{"compound": "trigonal PbSi3C2Ge2", "space_group": "No. 156", "method": "rev-vdW-DF2", "theoretical density [g cm⁻³]": 5.745, "nearest-neighbor distance averaged over all atoms [Å]": 2.124, "lattice constant a [Å]": 3.199, "unit-cell parameter c [Å]": 15.03, "first-shell ⟨d⟩ at the Pb site [Å]": 2.688}
{"compound": "InSbTe2Se", "system": "sheet, on the lattice of BiSbTe2Se", "method": "PBEsol", "remark": "doubtful", "ionization potential (IP) [eV]": 5.49}
{"compound": "orthorhombic HfGeO4", "space_group": "No. 65", "system": "sheared by +3.6% between the [001] and [100] axes", "method": "MACE-MPA-0+D3(BJ) (machine-learned potential)", "lowest optical phonon frequency at Γ (imaginary shown as negative) [cm⁻¹]": 120.7}
{"compound": "Sn2SSe", "space_group": "Cm", "method": "HSE06", "calculated VBM–CBM gap [eV]": 1.01}
{"compound": "monoclinic ordered Hf0.25Zr0.25Ti0.5O2", "space_group": "No. 3", "method": "r2SCAN", "volume per atom [Å³ per atom]": 11.3}
{"compound": "cubic Sr2Si", "space_group": "Fm-3m", "method": "r2SCAN", "shear modulus (VRH average) [GPa]": 19.84, "E_Hill [GPa]": 49.10, "C11 [GPa]": 70.58, "C12 [GPa]": 11.45, "C44 [GPa]": 15.11}
{"compound": "monoclinic ordered PbSe0.75Te0.25", "space_group": "No. 12", "system": "biaxial ε∥ = -0.75%, (100) plane", "method": "PET-MAD-S 1.6 (machine-learned potential)", "strain-induced change in total energy [meV atom⁻¹]": 0.523, "average of the two in-plane principal stresses (tension taken as positive) [GPa]": -0.373}
{"compound": "orthorhombic AgCrMnO4", "space_group": "No. 63", "method": "r2SCAN", "calculated E_CBM − E_VBM over the mesh k-points only (may exceed the true Eg, taken as 0 if below 0.1 eV) [eV]": 0.00}
{"compound": "Sr2TiHfO6", "space_group": "Amm2", "method": "PBE", "volume per atom [Å³ per atom]": 13.4}
{"compound": "monoclinic Tl2BiSbTe4", "space_group": "No. 12", "method": "r2SCAN", "volume per atom [Å³ per atom]": 34.9}
{"compound": "trigonal Hg6Se5Te", "space_group": "No. 156", "system": "in the Cd6Se5Te lattice", "method": "PBE", "nearest-neighbor distance averaged over all atoms [Å]": 2.699, "average Hg-site bond length (4 nearest neighbors) [Å]": 2.716}
{"compound": "tetragonal MnCoPt3Ni3", "space_group": "No. 115", "method": "r2SCAN", "DOS near EF (about ±0.2 eV) [states/eV per atom]": 0.598, "degree of spin polarisation around EF [%]": -52.11, "maximum atom-resolved spin moment [μ_B]": 3.889}